Calculated properties

compound & symmetry & system & method & remark & result \\
\hline
ScNbNi2 & Pm & -2.4% uniaxial strain along [100] & PBEsol & - & a-axis lattice constant 2.918 Å; b-axis length 4.148 Å; lattice parameter c 5.042 Å; density ρ 7.252 g/cc; avg. NN distance r$_{NN}$ 2.596 Å; shortest Sc–neighbor distance in the first coordination shell 2.607 Å \\
tetragonal SrTiO$_{3}$ (strontium titanate) & P4mm & - & LDA+U & doubtful: it includes the strain energy of another functional's geometry & energy relative to the Pm$\bar{3}$m phase 0.21 meV/atom \\